DFT results

| Crystal | Space group | System | Functional | Remark | Isotropic ⁶⁹Ga hyperfine coupling a [MHz] | Axial ⁶⁹Ga hyperfine coupling b (A∥ = a + 2b) [MHz] |
|---|---|---|---|---|---|---|
| wurtzite GaN | P63mc | Rh on Ga's site, charge +1, spin 1/2, about C1 symmetry, nucleus: Ga with 4 N at 1.94 to 1.99 Å, 3.24 Å from the atom with the most spin | PBEsol on HSE06 geometries | the isotropic part lacks core polarization | 36.6 | 3.08 |
| monoclinic gallium oxide | - | vacancy–Ca complex (v$_{\mathrm{O}}$–Ca$_{\mathrm{Ga}}$), charge 0, spin 1/2, on the O site with 3 Ga at a mean 1.91 Å and the Ga site with 6 O at a mean 2.00 Å, about C1 symmetry, nucleus: Ga with 3 O at 1.83 to 1.86 Å, with the most spin | PBEsol on HSE06 geometries | this charge is never the stable one; the isotropic part lacks core polarization | 1963 | 66.6 |